Simulation summary

1. α-cristobalite SiO2(101) slab bearing 4.9 single silanols (≡Si-OH) per square nanometer of surface, band of the bend of OH bonded to Si (mixed with the Si-O stretch of OH bonded to Si; motion of the slab's own bonds; the higher in wavenumber of 2 such; 2 modes per cell) at the reacting site before the step O-SiMe3* + AlMe3 → O-AlMe2* + SiMe4 (earlier: SiMe3(NMe2) binds at O-H and loses NMe2 as HNMe2), 1.6 nm² surface cell: r2SCAN+rVV10 (remark: such values missed their lab check in r2SCAN+rVV10) ω_harm (intensity-weighted mean) 976 cm⁻¹